Simulation summary

Formula & Space group & System & measured & Method & Result \\
\hline
Ta2W2Se5Te3 & P3m1 & +4.5% biaxial strain in the (0001) plane, other dimensions held & - & rev-vdW-DF2 & avg. NN distance r_NN 2.663 Å; minimum distance from Se to its nearest neighbors 2.607 Å; distance from Se to its farthest first-shell neighbor 2.652 Å \\
Ge2SiC & Cm & - & - & DFT-PBEsol & enthalpy of formation 0.46 eV atom⁻¹ \\
FePtNi3 & I4mm & +2% biaxial strain in the (001) plane, other dimensions held & - & DFT-PBE & electronic density of states near the Fermi level (within about 0.2 eV) 1.399 states/eV per atom; spin polarisation of the electronic states near the Fermi level -69.82 %; maximum spin magnetic moment on a single atom 2.818 μ_B; E(ε) − E(0) 12.55 meV atom⁻¹; mean in-plane stress σ_∥ (positive = tensile) 7.911 GPa \\
Ta5TiC6 & Cmmm & - & - & MACE-MPA-0 (machine-learned potential) & enthalpy of formation -0.72 eV atom⁻¹ \\
MnHgSSe & P3m1 & - & - & MACE-MPA-0 (machine-learned potential) & VRH shear modulus G 10.40 GPa; Young's modulus (Voigt–Reuss–Hill average) 28.91 GPa; elastic stiffness constant C11 55.88 GPa; elastic stiffness constant C12 38.50 GPa; elastic stiffness constant C13 32.47 GPa; elastic stiffness constant C33 74.47 GPa \\
ZnBi2Te4 & - & atomically thin sheet, +1.2% biaxial strain in its plane & - & DFT-PBE & ionisation energy 5.18 eV \\
α-Si3N4 & - & - & Si3N4 (amorphous): electron mass 0.5 m_e (film, approximate value) & DFT (LDA) & effective mass of electrons 0.69 m₀ \\
Na2Bi2Te3Se & Imm2 & - & - & HSE06@PBE & calculated E_g 0.85 eV \\
MnTiP2 & P-3m1 & - & - & PET-OMat-S (machine-learned potential) & B_0 125 GPa \\
NaMgGa8 & C2/m & - & - & DFT-PBEsol & density 5.112 g/cc; avg. NN distance r_NN 2.663 Å; unit cell dimension b 4.214 Å; c-axis lattice parameter 8.379 Å; conventional unit-cell parameter β 111.1 deg; mean bond length between the Mg site and its 16 nearest neighbours 3.328 Å \\
InGaN2 & P3m1 & -2% uniaxial strain along [11-20] & - & GFN1-xTB (tight binding) & E(ε) − E(0) 1.987 meV atom⁻¹; uniaxial stress σ (positive in tension) -2.138 GPa \\
O2-LiCoO2 & - & - & - & DFT-PBEsol & energy relative to the R-3m phase 18.13 meV atom⁻¹ \\